Calculated properties

crystal & symmetry & system & method & remark & result \\
\hline
Hf2 Ni1 Si2 & C2/m & V(Ni)^0 center, 30-atom cell & EV93 & doubtful: the average over energy may be far from the value at the Fermi level itself, and can even change the other way & electronic density of states near the Fermi level (within about 0.4 eV) 0.478 states/eV per atom \\
Ba8 Cu1 Pd3 & R-3m & - & r2SCAN+D3(BJ)-ATM & - & electronic density of states near the Fermi level (within about 0.4 eV) 0.771 states/eV per atom \\
As2 In3 P1 (10-10) surface & P-3m1 & 3.4 Å film & hybrid DFT (HSE06) & - & electron work function 4.40 eV \\
Au2 Cu1 Zn4 & R-3m & V(Zn)^0 center (13-fold site), 28-atom cell & HISS & - & electronic density of states near the Fermi level (within about 0.4 eV) 0.221 states/eV per atom \\
FeB (iron monoboride) & Cmcm & Bi(Fe) center, 1 in 12 & mBEEF & doubtful: it includes the strain energy of another functional's geometry & substitution energy 8.29 eV \\
D019 Fe3Ge & - & Pb(Ge) center, 1 in 6 & hybrid DFT (HSE06) & doubtful: the cells may differ in a second way, such as a distortion that only some of them made, so their differences needn't come from the stated change & electronic density of states near the Fermi level (within about 0.4 eV) 0.343 states/eV per atom; spin polarization around the Fermi energy -31.29 %; total spin moment m_s of the cell 52.63 μ_B; largest atomic spin magnetic moment 3.110 μ_B \\
Zn3V2O8 & Cmce & Nb substituting for Zn (site 2 of 2), 1 in 6 & DFT (PBEsol) & - & total spin moment m_s of the cell 3 μ_B; largest atomic spin magnetic moment 0.537 μ_B \\
Al2 Cu5 & R-3m & - & DFT (r2SCAN) & - & E_form -0.05 eV/atom \\
Li2 Se2 Si1 Te1 & Cmc21 & - & PBE0-1/3 & - & calculated band-gap energy 4.04 eV \\
Ge2 N8 Si1 Sn3 & R3m & V(N)^0 center (site 3 of 4), 56-atom cell & DFT (r2SCAN) & doubtful: the moment doesn't fit the electron count, so bands are partly filled on this k-mesh & total spin moment m_s of the cell 0.750 μ_B; largest atomic spin magnetic moment 0.104 μ_B \\
ordered Ni2Ge0.75Si0.25 & Imm2 & V(Ni)^0 center (site 2 of 5), 36-atom cell, from the pure elements & DFT (PBEsol) & - & E_form 0.42 eV \\
CoNiCu2 & P-6m2 & (11-20) surface, 3.7 Å film & hybrid DFT (HSE06) & doubtful: the cells may be in different spin or electronic states, so their differences needn't come from the stated change & total magnetic moment per atom 0.72 Bohr magnetons per atom \\
ordered Ba0.5Sr0.25Ca0.25 & F-43m & Cd(Ca) center, 1 in 8 & AM05 & - & electronic density of states near the Fermi level (within about 0.4 eV) 1.468 states/eV per atom \\
Ga5 Hf1 Mg2 & C2/m & Si(Ga) center (next to 8 Ga and 4 Hf), 1 in 20 & hybrid DFT (HSE06) & doubtful: it includes the strain energy of another functional's geometry & substitution energy 0.30 eV \\
NiAs-type scandium monotelluride & P63/mmc & Bi(Sc) center, 1 in 18 & DFT (PBEsol) & - & substitution energy 3.41 eV \\
In1 Mg4 Pd3 & P4/mmm & In(Pd)^0 center (site 1 of 3), 32-atom cell & rMS-RPBEl & - & electronic density of states near the Fermi level (within about 0.4 eV) 0.319 states/eV per atom \\
As5 Sc1 Y4 & I4/m & - & DFT (r2SCAN) & - & cell length a 9.102 Å; unit-cell edge length c 5.771 Å \\
lenaite (silver iron sulfide) & - & Cu(Ag) center, 1 in 16 & r2SCAN+rVV10 & - & substitution energy -0.30 eV \\
ordered Sr0.5Ca0.5N2 & C2 & - & PBEsol+U & - & electronic density of states near the Fermi level (within about 0.4 eV) 0.444 states/eV per atom \\
Rh5 Si1 Zn4 & P4/mmm & - & r2SCAN+D3(BJ) & - & electronic density of states near the Fermi level (within about 0.2 eV) 0.346 states/eV per atom \\
Sb1 Sr2 (100) surface & I4/mmm & 7.4 Å film & HSE03 & - & calculated band-gap energy 0.00 eV \\
anti-CdI2-type dititanium oxide & P-3m1 & Bi(Ti) center, 1 in 18 & DFT (PBEsol) & - & substitution energy 3.46 eV \\
Cu4 Mn1 Pd4 (100) surface & I4/mmm & 7.9 Å film & HISS & - & total magnetic moment per atom 0.55 Bohr magnetons per atom \\
Cu1 In1 Se4 Si1 & I-4 & V(Si)^0 center, 35-atom cell & HISS+SOC & - & calculated maximum gap around the Fermi energy 2.216 eV; calculated HOMO-LUMO energy gap ΔE_HL 2.216 eV \\